DFT results

At the HSE06 level, Al₃P₂As [I4̄m2] ((001)-plane biaxial strain: +0.5%) shows a cell volume per atom of 21 Å3/atom.